formula & space group & case & method & remark & result & expt. \\
\hline
nickel disulfide (NiS2) & R-3m, #166 & - & r²SCAN-L & - & density of states within about 0.2 eV of the Fermi energy 0.521 states/eV per atom; mean magnitude of the group velocity on the Fermi surface 2.940 10⁵ m/s & - \\
ReMoPSb3 & Cm, #8 & - & HISS & - & density of states within about 0.2 eV of the Fermi energy 0.354 states/eV per atom & - \\
Sc3GeN & Pm-3m, #221 & - & WC & - & density of states within about 0.2 eV of the Fermi energy 0.592 states/eV per atom & - \\
CoPt3 & Pm-3m, #221 & ε_biax = +2% in the (110) plane & AM05 & - & density of states within about 0.2 eV of the Fermi energy 1.427 states/eV per atom; mean magnitude of the group velocity on the Fermi surface 3.165 10⁵ m/s; spin polarization near the Fermi level -42.44 %; highest spin magnetic moment among all atomic sites 1.947 Bohr magnetons; strain energy 15.86 meV per atom; average in-plane normal stress (+ tensile, − compressive) 8.944 GPa & unstrained CoPt3 (Cu3Au type, Pm-3m): ordered moment = 1.64 μB (for Co, atomically ordered) \\
HfV2N & Cmmm, #65 & in the unit cell of HfTi2N & DFT-LDA & - & density of states within about 0.2 eV of the Fermi energy 1.242 states/eV per atom; mean magnitude of the group velocity on the Fermi surface 1.902 10⁵ m/s; spin polarization near the Fermi level 2.80 %; highest spin magnetic moment among all atomic sites 0.120 Bohr magnetons & - \\
HfReS2Se2 & P-3m1, #164 & - & r²SCAN+rVV10 & - & density of states within about 0.2 eV of the Fermi energy 0.602 states/eV per atom; spin polarization near the Fermi level 43.46 %; highest spin magnetic moment among all atomic sites 1.406 Bohr magnetons & - \\
CaScAl6 & P4/mmm, #123 & ε_biax = +3% in the (001) plane & DFT (PBEsol) & - & density of states within about 0.2 eV of the Fermi energy 0.368 states/eV per atom; strain energy 16.51 meV per atom; average in-plane normal stress (+ tensile, − compressive) 4.576 GPa & - \\
Ta2HfS2Se4 & P3m1, #156 & under an applied pressure of 4 GPa & EV93 & - & density of states within about 0.2 eV of the Fermi energy 0.550 states/eV per atom & - \\
ZrTi2VC4 & C2/m, #12 & ε_biax = -2.4% in the (001) plane & DFT-LDA & doubtful: the average over energy may be far from the value at the Fermi level itself, and can even change the other way & density of states within about 0.2 eV of the Fermi energy 0.278 states/eV per atom & - \\
Sr2AgAuBi2 & P-4m2, #115 & uniaxial [100] strain of -1% & DFT (PBEsol) & - & density of states within about 0.2 eV of the Fermi energy 0.092 states/eV per atom; strain energy 0.499 meV per atom; longitudinal stress in uniaxial tension (+) or compression (−) -0.543 GPa & - \\
Ta5Pd2 & I4/mmm & - & WC & - & density of states within about 0.2 eV of the Fermi energy 0.839 states/eV per atom & - \\
copper germanium sulfide (Cu2GeS3) & Imm2, #44 & ε_biax = +1.5% in the (100) plane & r2SCAN meta-GGA & - & density of states within about 0.2 eV of the Fermi energy 0.045 states/eV per atom; strain energy 3.266 meV per atom; average in-plane normal stress (+ tensile, − compressive) 2.121 GPa & - \\
HfFeHg4 & F-43m, #216 & - & r2SCAN meta-GGA & - & density of states within about 0.2 eV of the Fermi energy 0.476 states/eV per atom; spin polarization near the Fermi level -6.89 %; highest spin magnetic moment among all atomic sites 3.166 Bohr magnetons & - \\
Heusler Ni2CuSn & - & under an applied pressure of 4 GPa & HSE06 hybrid DFT & - & density of states within about 0.2 eV of the Fermi energy 0.360 states/eV per atom; mean magnitude of the group velocity on the Fermi surface 9.249 10⁵ m/s & - \\
Fe5Al3 & Im-3m & +1% biaxial strain in the (001) plane & PBEsol+SOC & - & density of states within about 0.2 eV of the Fermi energy 0.992 states/eV per atom; highest spin magnetic moment among all atomic sites 2.145 Bohr magnetons; max. abs. orbital moment on a single atom 0.046 Bohr magnetons & - \\
Cu5NiSn2 & R3m, #160 & - & r2SCAN meta-GGA & - & density of states within about 0.2 eV of the Fermi energy 0.296 states/eV per atom & - \\
AgCu2 & Cmcm, #63 & [100]–[010] shear strain: +4.5% & HSE06 hybrid DFT & - & density of states within about 0.2 eV of the Fermi energy 0.242 states/eV per atom; strain energy 3.633 meV per atom; stress in shear 2.069 GPa & - \\
NbWMoSe6 & Cm, #8 & ε_biax = -2% in the (010) plane & HSE12 & - & density of states within about 0.2 eV of the Fermi energy 0.286 states/eV per atom & - \\
Ba2Mg4GaSn3 & P-4m2, #115 & uniaxial [001] strain of +1.5% & v2-sregTM & - & density of states within about 0.2 eV of the Fermi energy 0.367 states/eV per atom & - \\
Ti5Mo4Ir & P4/mmm, #123 & - & AM05 & - & density of states within about 0.2 eV of the Fermi energy 1.301 states/eV per atom & - \\
CsNaMgPb & Ama2, #40 & uniaxial [001] strain of -1.5% & r²SCAN+rVV10 & doubtful: the average over energy may be far from the value at the Fermi level itself, and can even change the other way & density of states within about 0.2 eV of the Fermi energy 0.287 states/eV per atom & - \\
K2FeRuO6 & R3m, #160 & - & DFT (PBEsol) & - & density of states within about 0.2 eV of the Fermi energy 0.347 states/eV per atom; spin polarization near the Fermi level -23.79 %; highest spin magnetic moment among all atomic sites 1.163 Bohr magnetons & - \\
cobalt distannide (CoSn2) & I4/mcm, #140 & under uniaxial strain of -2.25% in the [001] direction, other dimensions fixed & rVV10 & - & density of states within about 0.2 eV of the Fermi energy 0.465 states/eV per atom & - \\
Ni2AgCu5 & C2/m, #12 & - & r2SCAN meta-GGA & - & density of states within about 0.2 eV of the Fermi energy 0.469 states/eV per atom; spin polarization near the Fermi level -25.19 %; highest spin magnetic moment among all atomic sites 0.437 Bohr magnetons & - \\
NbAg2 & P6/mmm, #191 & [0001]–[1-100] shear strain: +3.38% & DFT (PBEsol) & - & density of states within about 0.2 eV of the Fermi energy 0.316 states/eV per atom; mean magnitude of the group velocity on the Fermi surface 5.035 10⁵ m/s; strain energy 2.444 meV per atom; stress in shear 1.393 GPa & - \\
cubic Laves phase uranium dialuminide & - & - & r²SCAN+SOC & - & density of states within about 0.2 eV of the Fermi energy 1.309 states/eV per atom; highest spin magnetic moment among all atomic sites 2.291 Bohr magnetons; max. abs. orbital moment on a single atom 1.751 Bohr magnetons & - \\
ZrPd3 & Pm-3m, #221 & - & DFT-LDA & - & density of states within about 0.2 eV of the Fermi energy 0.345 states/eV per atom; mean magnitude of the group velocity on the Fermi surface 2.810 10⁵ m/s & - \\
ScPdSn & P-62m, #189 & uniaxial [0001] strain of +2% & LAK & - & density of states within about 0.2 eV of the Fermi energy 0.321 states/eV per atom & - \\
BaAg2Ge2 & I4/mmm & +1.6% uniaxial strain along [100] & MVS & - & density of states within about 0.2 eV of the Fermi energy 0.365 states/eV per atom & - \\
Sc2MnCdC & P4/mmm, #123 & in the unit cell of Sc2MnAuC & HSE03 & doubtful & density of states within about 0.2 eV of the Fermi energy 0.421 states/eV per atom & - \\
tungsten dinitride (WN2) & R-3m, #166 & - & r²SCAN+SOC & - & density of states within about 0.2 eV of the Fermi energy 0.337 states/eV per atom; mean magnitude of the group velocity on the Fermi surface 4.981 10⁵ m/s & - \\
Al5N3As2 & I4/mmm & - & r2SCAN meta-GGA & - & density of states within about 0.2 eV of the Fermi energy 0.119 states/eV per atom & - \\